First-principles data

## intermetallic Nb8ReWMo2 in C2/m
DFT-PBEsol results
average distance between W and its 8 nearest neighbours: 2.763 Å
average distance between Re and its 8 nearest neighbours: 2.752 Å

## intermetallic SrAu2Ag2 in I4/mmm, Li-on-Ag substitution (LiAg), 1 in 10
r²SCAN+SOC results
remark: doubtful: it includes the strain energy of another functional's geometry
substitutional energy: -0.60 eV

## yttrium cobalt aluminum germanide (Y2CoAl4Ge2) in I4/mmm, (001)-oriented surface, 9.7 Å film
DFT-HSE06 results
electron work function: 2.54 eV

## intermetallic Ir4Rh6Ni3Pt in P1
DFT-HSE06 results
heat of formation: 0.07 eV/atom